We ran DFT (PBEsol) on rhombohedral Pd-Au-Ag-Pb compound PdAuAgPb in R-3m (at 5 gigapascals) and found that its density of states within about 0.2 eV of the Fermi level is 0.328 states/eV per atom.
When tetragonal Pt-Cu-Al compound PtCuAl2 in P4mm (in the NiCuAl2 lattice) is calculated with DFT (PBE), the mean distance to the nearest neighbour is 2.489 Å and the mean distance from the Pt site to its 10 nearest neighbours is 2.616 Å.